Simulation summary

HSE06-D3(BJ)//r2SCAN+rVV10 with a CCSD(T) cluster correction gives the etch step (*CH2)SiF(CH3)2 + HF(g) + NH3(g) → *CH3 + NH3(g) + SiF2(CH3)2(g) (HF breaking the last Si-C back bond, with NH3 as the proton's relay) on hydroxylated (101) face of α-cristobalite (SiO2) bearing 4.9 Q³ silanols per nm² (in-plane cell area of 1.63 nm²) (remark: r2SCAN+rVV10 missed its lab check on barriers; a higher saddle may lie on the way) a reaction barrier measured from the adsorbed initial state of 1.67 eV, an E_TS (relative to separated reactants) of 0.33 eV, a reverse barrier from the adsorbed products of 2.51 eV and an overall E_a (max. rise from any state to a later one, incl. desorption) of 1.67 eV.

r2SCAN+rVV10 predicts that the reaction O-ZrCl3* + H2O → O-ZrCl2(OH)* + HCl (co-reactant's ligand exchange; following O-H* + ZrCl4 → O-ZrCl3* + HCl; the grafted Zr is bonded to one O and one OH of the surface) on OH-functionalized amorphous HfO2 (6.7 groups/nm²) (simulation cell of area 1.19 nm²) (remark: this method missed its lab check on barriers; a higher saddle may lie on the way; one patch of a glass that a learned potential made; the barrier may be largely the molecule's release from another site; the saddle may be that of another motion) has a ΔE‡ relative to the adsorbed reactants of 1.19 eV, an energy of the transition state with respect to the infinitely separated reactants of 0.10 eV, a reverse barrier from the adsorbed products of 0.14 eV and an overall E_a (max. rise from any state to a later state, incl. desorption) of 1.50 eV.

HSE06-D3(BJ)//r2SCAN+rVV10 gives the ligand transfer F* + AlCl(CH3)2 → CH3* + AlFCl(CH3), which hands CH3 to the added Al atom (originally bonded to 5 F; already with 1 CH3 in place of as many F) on α-AlF3(01-12) with one added AlF3 unit (1.92 nm² cell) (remark: r2SCAN+rVV10 missed its lab check on barriers; a higher saddle may lie on the way; a lower path may exist; the barrier may be largely the molecule's release from another site; the saddle covers only part of the step) a reaction barrier with respect to the adsorbed reactant of 1.65 eV, an E_TS relative to the separated reactants of -0.52 eV, a reverse barrier from the adsorbed products of 2.00 eV and an overall activation barrier including product desorption (maximum energy increase from any state to a subsequent one) of 2.89 eV.

rev-vdW-DF2//r2SCAN+rVV10 gives the ligand transfer F* + TiCl4 → Cl* + TiFCl3, which hands Cl to the added Zr atom (originally bonded to 6 F; already with 1 Cl in place of as many F) on β-ZrF4(100) with one added ZrF4 unit (cell area 1.54 nm²) (remark: r2SCAN+rVV10 missed its lab check on barriers; a higher saddle may lie on the way; a lower path may exist; the saddle may be that of another motion) an activation energy from the initial state of 0.18 eV, an E_TS relative to the separated reactants of -0.48 eV, a reverse barrier from the adsorbed products of 0.12 eV and an overall activation barrier including product desorption (maximum energy increase from any state to a subsequent one) of 0.76 eV.

RPBE//r2SCAN+rVV10 predicts that the reaction Ti(OiPr)4 → Ti(OiPr)3* + OiPr* (dissociative adsorption) on clean monoclinic ZrO2 (-111) surface (simulation cell of area 1.33 nm²) (remark: r2SCAN+rVV10 missed its lab check on barriers; a higher saddle may lie on the way; the saddle covers only a later part of the step) has a ΔE‡ relative to the adsorbed reactants of 0.69 eV and an energy of the transition state with respect to the infinitely separated reactants of 0.46 eV.

r2SCAN+rVV10 gives the etch step *GaCl2 + *N + HF(g) + H2O(g) → *GaCl2-F + *N-H + H2O(g), where F is shared with Ga (HF splitting its H-F bond over GaCl2 and N, with H2O as the proton's relay) on (0001) surface of GaN with an Cl : top-Ga ratio of 3 : 4 (cell area 1.05 nm²) (remark: not checked against measurements; a higher saddle may lie on the way; other bonds change too; the polar slab has an unscreened field; the saddle covers only a later part of the step) a reaction barrier with respect to the adsorbed reactant of 2.37 eV and an E_TS relative to the separated reactants of 0.65 eV.

r2SCAN+rVV10 gives the reaction Sn-O + NH3 → Sn-NH2 + H-O of one molecule with one Sn-O bond in SnO2 glass (single representative site, r(Sn–O) = 2.12 Å, 6 O on the attacked Sn, 4 Sn on the leaving O, angles to the bond 95°/100°/117°) (remark: barely checked against measurements; a learned potential made the glass; other bonds change too; probably about 0.2 eV too low, to judge by coupled cluster on molecules; the search is unsure in glasses with a metal; includes the molecule's move from another atom, where it may react more easily) a reaction barrier measured from the molecule's most stable state beside the bond of 0.90 eV.

HSE06-D3(BJ)//r2SCAN+rVV10 gives the etch step (*Br)(*SbH)GaBr2 → the surface without it + GaBr3(g) (GaBr3 leaving; once the site has reacted with 3 HBr) on clean GaSb(110) surface (cell area 1.58 nm²) (remark: not checked against measurements; no saddle was found) a kinetic barrier of 1.80 eV.